Calculated properties

r2SCAN+D3(BJ) run on TaNbS2Se2 (space group P3m1) finished: E_f = -1.12 eV/atom
hybrid DFT (HSE06) run on tetragonal Cu2HfSc3 (space group P4/mmm) finished: E_f = -0.16 eV/atom
hybrid DFT (HSE06) run on CsSrAs (space group P4/nmm) finished: computed energy band gap = 1.64 eV
PET-OMat-S (machine-learned potential) run on rhombohedral VHf2C2 (space group R-3m) finished: average volume per atom = 13.3 Å³ per atom
hybrid DFT (HSE06) run on cubic BiInY6O2 (space group Fm-3m), +1% [110] uniaxial strain, lateral dimensions fixed finished: D(E) averaged from about 0.2 eV below to about 0.2 eV above E_F = 0.811 states/eV per atom, elastic strain energy = 0.883 meV atom⁻¹, σ (uniaxial, tension positive) = 1.110 GPa
DFT (r2SCAN) run on orthorhombic YCaGe2 (space group Amm2) finished: dimensionless electron–phonon coupling λ_el-ph = 0.492, electron MFP at 300 K = 4.576 nm
r2SCAN+rVV10 run on rhombohedral Al2RhNi (space group R3m) finished: average volume per atom = 13.4 Å³ per atom
DFT-PBEsol run on CdHgTe2 (space group P-4m2) (remark: doubtful) finished: lattice thermal conductivity κ_L along c at 300 K = 1.891 W/mK